compound & case & functional & remark & result \\
\hline
loss of one O atom from adsorbed O$_{3}$ to the Rh(211) surface, leaving O$_{2}$* and O*, at a chlorine precoverage of 5.6 atoms per nm² & surface cell area 1.07 nm² & harmonic transition-state theory on rev-vdW-DF2 & this method missed its lab check on clean surfaces' barriers; an adsorbed state may be short-lived; no saddle, as the path falls straight to the products; may be too fast, as any rise to the separated fragments isn't counted; a reactant or product has no intact minimum & log10 of the backward rate constant in s⁻¹ (300 °C, per site at unit coverages) 1.7 \\
reaction H2* → 2 H* on Ru(10-15) precovered with 1.2 cymene per nm² & 1.69 nm² cell, cymene: p-cymene & harmonic transition-state theory on r2SCAN+rVV10//rev-vdW-DF2 & the same calculation in rev-vdW-DF2 missed its lab check on clean surfaces' barriers & log10 of the backward rate constant in s⁻¹ (300 °C, per site at unit coverages) 3.6; log10 of the reaction probability per collision from the gas (300 °C, if the layer doesn't block it) 0.0 \\